{"compound": "rutile (100) TiO2/SiO2 SL", "system": "P2/m symmetry, alternating blocks of 5 and 1 cation planes, mechanically free", "method": "DD-PBE0 on r2SCAN+rVV10 geometries", "remark": "not checked against measurements", "calculated energy gap [eV]": 2.9}
{"compound": "Al0.75Sc0.25N with 8.33% cation-site B doping in the layered-hexagonal (h-BN-type) phase, layers held planar", "system": "in-plane lattice fixed to that of wurtzite (0001) at +3% biaxial strain, one Al32Sc12B4N48 special quasirandom structure", "method": "r2SCAN+rVV10", "remark": "the same calculation in HSE06 missed its lab check", "calculated energy gap (counting any defect levels) [eV]": 2.0}
{"compound": "r-TiO2 (rutile phase)", "system": "coherent (111) epitaxy on WO2, no misfit relaxation, film symmetry C2/c", "method": "DD-PBE0 on r2SCAN+rVV10 geometries", "remark": "not checked against measurements", "calculated energy gap [eV]": 3.4}
{"compound": "Y-substituted wurtzite Al0.67Sc0.33N (8.33% cation-site substitution)", "system": "uniform switching path through layered-hexagonal, (0001) film, ε_biax = +3%, one quasirandom Al28Sc16Y4N48 cell", "method": "HSE06 on r2SCAN+rVV10 geometries", "calculated energy gap (at the transition state) [eV]": 2.3}
{"compound": "Hf0.5Zr0.5O2 + 12.5 at.% Te (cation basis), orthorhombic Pbca, antipolar", "system": "cell and ions relaxed to zero stress, single Hf14Zr14Te4O64 SQS cell", "method": "HSE06 on r2SCAN+rVV10 geometries", "remark": "not checked against measurements", "calculated energy gap (counting any defect levels) [eV]": 4.1}
{"compound": "anatase TiO2 with 2 Dy for Ti and 1 O vacancy in 12 formula units", "system": "lowest arrangement found, stress-free, space group P1", "method": "HSE06 on r2SCAN+rVV10 geometries", "remark": "not checked against measurements; the anatase cell is partly reconstructed; 4f levels left out", "calculated energy gap [eV]": 4.2}
{"compound": "wurtzite Al0.67Sc0.33N co-doped with Ca on 4.17% of cation sites and O on 4.17% of anion sites", "system": "cell and ions relaxed to zero stress, single Al30Sc16Ca2N46O2 SQS cell", "method": "HSE06 on r2SCAN+rVV10 geometries", "remark": "this method missed its lab check", "calculated energy gap (counting any defect levels) [eV]": 4.1}
{"compound": "a stack of MoSe2, WSe2 and WSe2 (bottom to top) in AbA BcB CbC stacking", "system": "sites lettered from the bottom, anions in capitals, strained to a common lattice", "method": "optB86b-vdW", "remark": "not checked against measurements", "calculated energy gap [eV]": 1.1}